compound & space group & system & theory & remark & result \\
\hline
corundum (Al$_{2}$O$_{3}$) & - & germanium-on-aluminum substitution (GeAl), total magnetic moment 1 μB for q = 0 and 0 μB for q = -1 & DFT (r2SCAN) & one charge is never the lowest (negative U); such barriers missed their lab check, and real ones can be far lower & classical barrier for electron capture at charge state 0 (configuration-coordinate diagram) 0.14 eV; Marcus barrier for electron capture in charge state 0 0.15 eV; E$_{b}$,p (classical, CC diagram, q = -1 before capture) 1.88 eV; Marcus barrier for hole capture in charge state -1 1.25 eV \\
wurtzite AlN & P63mc & C on N's site next to a vacancy of Al, net spin 1 μB at charge +1 and 0 μB at charge 0, in a metastable form at charge +1 & hybrid DFT (HSE06) & it has rearranged away from the named sites; one charge is never the lowest (negative U); the same atoms are lower as another defect; from an extrapolated curve; such barriers missed their lab check, and real ones can be far lower & E$_{b}$,p (classical, CC diagram, q = 0 before capture) 1.03 eV \\